DFT results

DFT-r2SCAN run on Mg15Th (space group No. 187) finished: density = 2.59 g/cm³, energy above competing phases = 54 meV/atom, cohesive energy = 1.93 eV/atom, states at Fermi level = 0.40 per eV per atom
DFT-r2SCAN run on SnNbCo2 (space group No. 225) finished: density = 9.36 g/cm³, energy above competing phases = 95 meV/atom, cohesive energy = 4.92 eV/atom, states at Fermi level = 0.35 per eV per atom; vs measured: density = 9.43 g/cm³ (AlCu2Mn type, X-ray density)
r2SCAN0 run on ordered Ba0.25Sr5.75ZrO8 (space group No. 65) finished: density = 4.84 g/cm³, energy above competing phases = 30 meV/atom
DFT-r2SCAN run on Pd5In2Al (space group Pbam) finished: density = 10.28 g/cm³, energy above competing phases = 4 meV/atom, cohesive energy = 4.28 eV/atom, states at Fermi level = 0.35 per eV per atom
DFT-r2SCAN run on V8IrZr3Ca4O32 (space group No. 5) finished: density = 4.28 g/cm³, energy above competing phases = 65 meV/atom, cohesive energy = 6.17 eV/atom
r2SCAN+rVV10 run on ZrLi2Cs2S4 (space group No. 21) finished: density = 3.26 g/cm³, energy above competing phases = 53 meV/atom, cohesive energy = 4.21 eV/atom
DFT-r2SCAN run on BiAsO4 (space group P21/c) finished: density = 7.14 g/cm³, energy above competing phases = -135 meV/atom, cohesive energy = 4.14 eV/atom; vs measured: density = 7.14 g/cm³ (monoclinic, 298 K)
DFT-r2SCAN run on CoFeV2Zr2 (space group No. 11) finished: density = 7.13 g/cm³, energy above competing phases = 39 meV/atom, cohesive energy = 5.14 eV/atom, states at Fermi level = 0.84 per eV per atom
r2SCAN+U run on NbCu7Lu24O48 (space group No. 1) finished: density = 9.30 g/cm³, energy above competing phases = 51 meV/atom
DFT-r2SCAN run on Sc5Cu5O13 (space group No. 1) finished: density = 4.69 g/cm³, energy above competing phases = 59 meV/atom, cohesive energy = 5.70 eV/atom
DFT-r2SCAN run on β-bismuth tetratitanate finished: density = 6.29 g/cm³, energy above competing phases = -2 meV/atom, cohesive energy = 5.96 eV/atom; vs measured: Bi2Ti4O11 (C2/c): density = 6.1 g/cm³ (single crystal, pycnometric)
DFT-r2SCAN run on WMgCaSrO6 (space group No. 7) finished: density = 5.98 g/cm³, energy above competing phases = 12 meV/atom, cohesive energy = 6.06 eV/atom
DFT-r2SCAN run on Hf2PbB (space group P63/mmc) finished: density = 12.42 g/cm³, energy above competing phases = -35 meV/atom, cohesive energy = 6.00 eV/atom, states at Fermi level = 0.25 per eV per atom
r2SCAN+rVV10 run on Ba3Ge2Se7 (space group P21/c) finished: density = 5.08 g/cm³, energy above competing phases = 8 meV/atom, cohesive energy = 4.25 eV/atom
r2SCAN+rVV10 run on SnPd6Y2 (space group No. 164) finished: density = 9.33 g/cm³, energy above competing phases = 85 meV/atom, cohesive energy = 5.09 eV/atom, states at Fermi level = 0.42 per eV per atom
r2SCAN+rVV10 run on HgAg2GeSe2S2 (space group No. 5) finished: density = 6.15 g/cm³, energy above competing phases = 21 meV/atom, cohesive energy = 3.09 eV/atom